Formula, Space group, Functional, Remark, Result
diffusion of In along the Σ9 (221)[11̄0] symmetric tilt grain boundary of fcc Cu, -, GGA-PBEsol, the same calculation in r2SCAN missed its lab check; may depend on the cell's width, activation energy for migration of the In–vacancy pair on Cu sites along [114̄] 1.32 eV; In interstitial(cy) migration barrier along [114̄] 0.76 eV
Al₃Pt₂, "P3̄m1, trigonal", r2SCAN + defect scattering theory, not checked against measurements; spin-orbit coupling would change it, "Δρ0/Δc for excess Pt incorporated as interstitial Pt, c in at.%, c → 0 28.8 μΩ cm"